{"formula": "trigonal Y₃Zn₂Al", "sg": "No. 164", "xc": "r²SCAN+rVV10", "bulk modulus [GPa]": 68}
{"formula": "La4Ti5Si4O22", "sg": "C2/m", "xc": "r²SCANh", "formation energy [eV/atom]": -3.44}